Computed values

monoclinic HfO2 (P21/c), vacancy-mediated fluorine diffusion on the oxygen sublattice, path: the lowest for long-range travel within one plane, charge +1 by r²SCAN (remark: a rival form or path lies close; not checked against measurements) => migration barrier at a hydrostatic volume change of -1.5% 2.926 eV, migration barrier at a hydrostatic volume change of +1.5% 2.939 eV, migration barrier at -2% biaxial strain in the (001) plane 2.848 eV, migration barrier at -1% strain under uniaxial stress along [100] 2.943 eV, migration barrier at +1% strain under uniaxial stress along [100] 2.910 eV